r2SCAN+rVV10 gives the reaction O-[C4H12NSi]* + HfCl4 → O-HfCl3* + [C4H12NSi]Cl at a full inhibitor layer of bis(dimethylamino)dimethylsilane (bound by SiMe2(NMe2)2 + H* → SiC4H12N* + C2H7N; 2.0 per nm²) on beta-Si3N4 (0001) with 6.0 OH and 6.0 NH groups per nm² (supercell area of 1.50 nm²) (remark: not checked against measurements; the slab has a lower form) a transition-state energy relative to the separated reactants of 1.56 eV, a barrier height measured from the adsorbed state of 2.39 eV, a reaction energy to the adsorbed products, relative to the separated reactants of 0.05 eV and a ΔE, separated reactants → separated products of 0.33 eV.

r²SCAN predicts that S substituting for Si at the coincidence interface of B20 CoSi(001) with Ru(0001) (0.96 nm² of interface per solute atom, supercell with 5:15 surface cells, rotation angle 11.6°, in-plane strains in Ru of 2.5% and -1.4%) (remark: this method missed its lab check; an idealized interface, with no sites tried inside the Ru; the host has moments that may be an artifact; the interface was relaxed in a higher electronic state; the conductor would break within itself first) has a change in Griffith work of interfacial separation per solute atom (Rice-Wang, negative if embrittling), solute on the CoSi fracture surface of -1.31 eV and a change in work of separation per unit area, solute on the CoSi fracture surface of -0.22 J m-2.

HSE gives the Mg_Cd defect in cadmoselite (cadmium selenide) a single stable charge state of the dopant of 0.00 e.

r²SCAN gives O interstitial defect in amorphous InGaZnO4 (site where it relaxes to a peroxide ion in the 0 charge state, with one O coordinated to Ga at 1.95 and 2.16 Å and the other to Zn at 1.99 Å and Ga at 2.03 Å) (remark: a learned potential made the glass; not checked against measurements, and a related check on crystals missed; a single hole may be bound too weakly; one site in one model; includes a lasting rearrangement of the glass) an E_CBM - E(1-/0) of -0.12 eV, an E_CBM - E(2-/1-) of 0.96 eV, an E(1-/0) - E_VBM of 1.66 eV and an E(2-/1-) - E_VBM of 0.58 eV.

r²SCAN predicts that the Sb_Si defect in α-quartz silicon dioxide (P3221) (total magnetic moment 1 μB for q = 0 and 0 μB for q = -1, metastable configuration at q = 0) (remark: such energies were too low in their lab check) has a classical (Franck-Condon) emission energy for radiative electron capture at charge 0 of 1.84 eV, an E_opt (vertical), electron photoionization to the conduction band from charge -1 of 4.62 eV, an Eem^vert (h⁺ capture, initial q = -1) of 1.98 eV and a Franck-Condon photoionization energy for hole release from charge 0 of 4.76 eV.

LAK + Landauer transport gives Sc substituting for Al at the asymmetric 35.4° grain boundary (1 -4 1)/(-11 -4 5) (Σ27) in L12 Al3Sc (lowest arrangement found, 0.94 antisite atoms per nm²) (remark: the same calculation in r2SCAN missed its lab check on pure metals' clean boundaries; includes any change in the boundary's own structure) an increase in resistance-area product over the clean boundary of 0.024 fΩ m².

HSE06 on r2SCAN geometries gives an O atom (bonded to 2 In, 1 Ga and 1 Zn at 1.92 to 2.28 Å) in In-Ga-Zn oxide (amorphous, 2:2:1 metal atomic ratio) (pristine, quenched model 1) (remark: such values missed their lab check; a learned potential made the glass) a ¹⁷O quadrupole coupling C_Q (eQV_zz/h) of 3.75 MHz.

r2SCAN on r2SCAN+rVV10 geometries predicts that an isolated slab with 16 metal-atom layers built from bulk ferroelectric Pca21 Hf0.5Zr0.5O2 in the (110) orientation (polar c axis, layer-by-layer Hf/Zr ordering, no adsorbates) (remark: not checked against measurements) has a surface formation energy (mean of both faces) of 1.72 J m-2, a ΔE vs. bulk monoclinic (P21/c) of 302.6 meV per cation, a parent-crystal ΔE vs. bulk monoclinic (P21/c) of 55.3 meV per cation and a magnitude of the vacuum-level step across the film of 0.01 eV.

PBEsol ΔSCF on r2SCAN+rVV10 geometries gives a C atom (in C4H10AlO; bonded to H, O and 2 C) of reacted AlMe2(OiPr) (split into C4H10AlO (on Ir and O) and CH3 (on O)) on O-covered Ir(111) (0.25 ML, fcc sites, 2×2) (coverage = 0.98/nm2) (remark: its lab check passed, but had no case like this; other products may be lower) a C 1s binding energy (referenced to the Fermi level, calibrated to one measured line) of 285.95 eV.

harmonic transition-state theory on r2SCAN+rVV10//rev-vdW-DF2 predicts that the reaction CH3NH2* → CH3* + NH2* on Mo(110) (remark: the same calculation in rev-vdW-DF2 missed its lab check on barriers; a lower path, on which other bonds change too, may exist; probably too high; only an estimate, as no saddle converged) has a log₁₀ of the forward rate constant kf (s⁻¹) at 200 °C of -1.5, a log₁₀ of the forward rate constant kf (s⁻¹) at 300 °C of 0.9, a log₁₀ of the forward rate constant kf (s⁻¹) at 400 °C of 2.6, a common logarithm of the rate constant of the back reaction in s⁻¹ per site, at 300 °C and unit coverages of -11.6 and a log10 of the probability of reaction per surface impingement from the gas at 300 °C of -3.8.

rev-vdW-DF2 on r2SCAN+rVV10 geometries predicts that the reaction Ga-O + H2O → Ga-OH + H-O of one molecule with one Ga-O bond in Ga2O3 (amorphous) (at a typical 1.82 Å bond making Ga–O–Ga angles of 119° and 133°, target Ga bonded to 4 O, leaving O to 3 Ga) (remark: not checked against measurements; a learned potential made the glass; other bonds change too; the search is unsure in glasses with a metal) has an initial-state energy (molecule next to the bond) referenced to the free gas and the bare glass of -0.65 eV.

scalar-relativistic r2SCAN predicts that the isolated neutral B–In diatomic system (lowest electronic state found, unrestricted calculation) has a Nα − Nβ at R = 1.5 Å of 2, a Nα − Nβ at R = 1.6 Å of 2, a Nα − Nβ at R = 1.8 Å of 2 and a Nα − Nβ at R = 2 Å of 2.

HSE06 (partly with r2SCAN force constants) + T-matrix and Boltzmann transport gives Ca on In's site in zinc-blende InAs (F-43m) (charge -1, no free-carrier scattering) (remark: the same calculation in r2SCAN missed its lab check on dopants that give free carriers; the defect's scattering is probably a little low) a κL at 300 K with 1 × 10¹⁷ defects/cm³ of 27.2 W/m·K, a κL at 300 K with 1 × 10¹⁸ defects/cm³ of 26.4 W/m·K, a kL (300 K, defect conc. 1e19 cm⁻³) of 22.0 W/m·K, a κL at 300 K with 1 × 10²⁰ defects/cm³ of 12.9 W/m·K and a phonon heat conductivity for 1 × 10²¹ defects per cubic centimeter at 300 K of 5.79 W/m·K.

HSE06 (partly with r2SCAN force constants) + T-matrix and Boltzmann transport gives the Ti_Si defect in 4H-silicon carbide (polytype 4H, quasicubic silicon lattice site, 1×10^20 charge-neutral defects per cm³) (remark: the same calculation in r2SCAN missed its lab check; from a small supercell, whose images affect the defect strongly) a κL (⊥ c, 300 K) of 266 W/m·K and a phonon thermal conductivity parallel to the c-axis at T = 300 K of 225 W/m·K.

r2SCAN + spin-orbit coupling predicts that PtTl2 (I4/mcm) (r2SCAN structure) has a mean Fermi velocity vF of 7.52 ×10⁵ m/s.

ωB97X-D3(BJ) gives the TS of the protolysis NbF5(g) + HN(CH3)2(g) → Nb(N(CH3)2)F4(g) + HF(g) (on the singlet potential energy surface) a Nb···F separation in the bond undergoing cleavage of 2.46 Å, a MBO of the breaking Nb–F bond of 0.26, a H···N separation in the bond undergoing cleavage of 2.17 Å, a MBO of the breaking H–N bond of 0.00, a forming Nb–N bond length of 1.99 Å and a Mayer bond order of the developing niobium–nitrogen bond of 0.96.

scalar-relativistic r2SCAN gives the isolated neutral Mg–Au diatomic system (lowest of the calculated electronic states) a highest occupied one-electron energy level at an internuclear separation of 0.6 Å of -6.02 eV, a highest occupied one-electron energy level at an internuclear separation of 0.7 Å of -5.29 eV, a highest occupied one-electron energy level at an internuclear separation of 0.8 Å of -5.02 eV, a highest occupied one-electron energy level at an internuclear separation of 0.9 Å of -4.98 eV, a highest occupied one-electron energy level at an internuclear separation of 1 Å of -4.37 eV and a highest occupied one-electron energy level at an internuclear separation of 1.1 Å of -4.12 eV.

HSE predicts that Pb-doped monoclinic ZrO2 (P21/c) with Pb on 9.38% of cation sites and charge-compensating vacancies on 4.69% of O sites (fully relaxed, single Zr29Pb3O61 SQS) has a mean static dielectric constant at fixed strain of 21.5, a smallest principal static relative permittivity, strain-clamped of 18.6, a middle eigenvalue of the static dielectric tensor at fixed strain of 22.7 and a highest principal static k value at fixed strain of 23.1.

CCSD(T)//ωB97X-D3(BJ) gives the gas-phase dissociative ionization e⁻ + AlMe(nPr) → AlMe⁺ + nPr + 2 e⁻ (remark: not checked against measurements) an Eth (thermochemical, 0 K) of 9.47 eV.

PBEsol on rescaled r2SCAN geometries gives a substrate-free layer, 3.99 nm thick, parallel to the (111) plane of CoSi2 (cobalt disilicide) (Fm-3m) (39 atomic layers thick, Si surface and Co subsurface layers on each side, 0.77 Å apart before relaxation) (remark: this method missed its lab check on elements' work functions) a work function Φ of 5.13 eV.

PBE0-D3(BJ) predicts that the gas-phase reaction Ti(NMe2)4(thf) → Ti(NMe2)4 + THF (thf: tetrahydrofuran) (remark: not checked against measurements; a ligand is only loosely held) has a BDE at 298 K of 20.4 kJ/mol and a molar reaction entropy Δ_rS_m at 298 K and 1 bar of 163 J/(mol K).

rev-vdW-DF2 gives NH2 adlayer on Al-terminated RuAl(100) (A = 1.07 nm²) a surface work function at 0.9 adsorbates/nm² of 3.18 eV, an adsorbate Bader charge, averaged over the adlayer, at 0.9 adsorbates/nm² of -0.88 e, a surface work function at 3.7 adsorbates/nm² of 2.71 eV, an adsorbate Bader charge, averaged over the adlayer, at 3.7 adsorbates/nm² of -0.89 e, a surface work function at 5.6 adsorbates/nm² of 2.95 eV and an adsorbate Bader charge, averaged over the adlayer, at 5.6 adsorbates/nm² of -0.86 e.

r2SCAN+rVV10 predicts that AsH3 on unpassivated, bare W(110) (associative (non-dissociative) adsorption at 0.88 nm⁻²) (remark: at best metastable, as a reacted form is lower in r2SCAN+rVV10) has a substrate deformation energy E_def,sub of 0.06 eV, an adsorbate distortion energy of 0.05 eV, an interaction energy (E_int) of the distorted fragments, adsorbate and surface of -1.37 eV, an adsorption energy contribution from nonlocal vdW correlation of -0.25 eV, a ΔZPE_ads of 0.06 eV and a harmonic wavenumber of the highest-frequency adsorbate mode of 2187 cm-1.

rev-vdW-DF2//r2SCAN+rVV10 predicts that the reaction MoO2Cl2 → MoOCl2* + O* at a full inhibitor layer of acetic acid (bound by AcOH → C2H3O2* + ½ H2; 7.6 per nm²) on Ru(0001) (clean surface) (supercell area of 1.57 nm²) (remark: not checked against measurements; the adsorbed precursor is ionized, so this holds only at about one per cell; the inhibitors move aside, over an unknown barrier) has a barrier height measured from the adsorbed state of 2.78 eV.